First-principles data

crystal  case  functional  transition-state Bader charge of the reacting Ru atom [e]  transition-state Bader charge of the reacting Hf atom [e]  transition-state Bader charge of the reacting Cl atom [e]
clean Ru(0001)  reaction HfCl4 → HfCl3* + Cl* at a full inhibitor layer of butylamine (bound by BuNH2 → C4H10N* + ½ H2; 2.5 per nm²), less one molecule per cell,, supercell area of 1.57 nm²  r2SCAN+rVV10  0.06  2.03  -0.59